Computed values

| Formula | Space group | Case | Theory | Remark | Result |
|---|---|---|---|---|---|
| delafossite PdCoO2 | R-3m, No. 166 | Hf on the Co site, 1 of 7 replaced | rMS-RPBEl | - | density of states N(E) averaged over approximately EF ± 0.4 eV 0.325 states/eV per atom |
| BaMg11Zn | P-1, No. 2 | neutral Zn-on-Mg antisite (next to 2 Ba, 9 Mg and 1 Zn), 26-atom supercell | vdW-DF-cx | - | density of states N(E) averaged over approximately EF ± 0.4 eV 0.462 states/eV per atom |
| KLaSn2O6 | I-42m, No. 121 | - | TPSS | doubtful: it includes the strain energy of another functional's geometry | formation energy from the elements -2.2 eV per atom |
| Y2Ta3NbGe4 | C222 | - | r2SCAN | - | formation energy from the elements -0.6 eV per atom |
| ytterbium oxysulfide | P-3m1, No. 164 | neutral O vacancy, 30-atom supercell | PBEsol | - | density of states N(E) averaged over approximately EF ± 0.4 eV 4.724 states/eV per atom |
| Y2AuZn7 | C222, No. 21 | In on the Zn site (site 2 of 5), 1 of 21 replaced | r2SCAN | - | density of states N(E) averaged over approximately EF ± 0.4 eV 0.493 states/eV per atom |
| Ta2NbMoSe8 | P-6m2, No. 187 | neutral Se vacancy (site 2 of 4), 36-atom supercell | HSE06 | - | density of states N(E) averaged over approximately EF ± 0.4 eV 0.378 states/eV per atom |
| Sr2FeO3Cl | P4/nmm, No. 129 | N on the O site (next to 1 Fe), 16.7% N doping | HSE06 | - | total magnetic moment per cell 9 μ_B; maximum site-projected spin moment 4.159 μ_B |
| Hf3Zr2CN4 | I4mm, No. 107 | - | HSE06 | - | density of states N(E) averaged over approximately EF ± 0.2 eV 0.240 states/eV per atom |
| HfZr2S3Se3 | R3, No. 146 | 2D sheet, number of layers: 3 | rVV10 | - | conduction-band effective mass 0.47 m_0 |
| V3Al | Pm-3n, No. 223 | Be on the Al site, 1 of 8 replaced | r2SCAN | - | substitution energy E_sub 0.7 eV |
| CrPd3Au2 | P2/m | - | vdW-DF2 | - | density of states N(E) averaged over approximately EF ± 0.4 eV 0.841 states/eV per atom; maximum site-projected spin moment 3.142 μ_B |
| SnS | P21/m | neutral O interstitial, 32-atom cell, Sn-rich | LDA | doubtful: it includes the strain energy of another functional's geometry | E_form -1.3 eV |
| Si2OSe3 | C2/m | - | BEEF-vdW | - | mh* (harmonic average over directions) 1.940 m_0 |
| Ag7Cu2 | P-1, No. 2 | (100) surface, 9.3 Å thick | HSE06 | doubtful: it includes the strain energy of another functional's geometry | γ_surf 1.0 J/m2 |
| barium vanadium sulfide | Cmc21, No. 36 | (110) surface, 17.2 Å thick | HISS | doubtful | CBM depth below vacuum 4.2 eV |